Calculations on fluorine incorporated in place of oxygen in a low-density amorphous InGaZnO₄ network (mass density 4.75 g/cm³) with HISS (remark: a learned potential made the glass; not checked against measurements; a lower hop is often missed; one hop doesn't show how mobile it is) yield a spread (standard deviation) across sites of the lowest one-hop diffusion barrier of F, charge +1 of 0.50 eV.